DFT results

Compound  Space group  Method  Result
InAl2SeS2  C2/m  r2SCAN+D3(BJ)  mean shortest distance from S to any other atom 2.311 Å; mean shortest distance from Se to any other atom 2.395 Å
Li2H6SO3  Amm2  HSE06+D3  mean shortest distance from S to any other atom 2.081 Å
FrTl2NbSe3S  Cm  DFT-r2SCAN  mean shortest distance from S to any other atom 2.261 Å; mean shortest distance from Se to any other atom 2.420 Å
Li2RbPSe3S  Cm  DFT-r2SCAN  mean shortest distance from S to any other atom 2.050 Å; mean shortest distance from Se to any other atom 2.215 Å
SrGaB2S2O4  P-1  DFT-r2SCAN  mean shortest distance from S to any other atom 1.938 Å
Na3TaSe3S  Cm  DFT-r2SCAN  mean shortest distance from S to any other atom 2.271 Å; mean shortest distance from Se to any other atom 2.401 Å
K4H4Te3S  P1  DFT-PBEsol  mean shortest distance from S to any other atom 2.510 Å
Al2Si2S3O3  P1  DFT-HSE06  mean shortest distance from S to any other atom 2.147 Å